Crystal, Case, Method, Remark, Activation barrier [eV], Reverse barrier (from the adsorbed products) [eV]
hydroxylated α-Al₂O₃(0001) surface bearing 15.3 bridging OH per nm², "reaction O-H* + (O)2Si(OEt)2* → (O)3Si(OEt)* + EtOH (later ligand exchange; following O-H* + Si(OEt)4 → O-Si(OEt)3* + EtOH and then O-H* + O-Si(OEt)3* → (O)2Si(OEt)2* + EtOH; the grafted Si is bonded to two O of the surface), 1.37 nm² cell", RPBE//r2SCAN+rVV10, r2SCAN+rVV10 missed its lab check on barriers, 1.15, 0.94